Calculated properties

r²SCAN gives (V_O + 2H) near the interface of 4H-SiC(11-20) with overlying SiO2 (at a depth of 0.6 Å in amorphous SiO2 from interface 1) (remark: one site in one model; one charge is only metastable; the passivant doesn't stay bonded at the defect; a nearby site is lower; a lower state of another sort isn't counted; the defect moves or rebonds away from this site; the same calculation in HSE06 missed its lab check) a transition level above valence band of 4H-SiC (+2/+1) of -1.08 eV.